Simulation summary

Task: estimate the HSE06 hybrid DFT result for Ti_C in 4H-silicon carbide (substitution at the 2b Wyckoff site, 4-fold coordinated by silicon, mean distance 1.88 Å, chemical potentials set to those of the pure elements) (remark: a hybrid suits this metal reservoir poorly; not checked against measurements).
Answer: formation energy with Fermi level in mid gap 6.50 eV, most stable charge with Fermi level in mid gap 1 e, formation energy with Fermi level at valence band top (charge +3) 3.25 eV, formation energy with Fermi level at valence band top (charge +2) 3.41 eV, formation energy with Fermi level at valence band top (charge +1) 4.93 eV and formation energy with Fermi level at valence band top (charge 0) 7.50 eV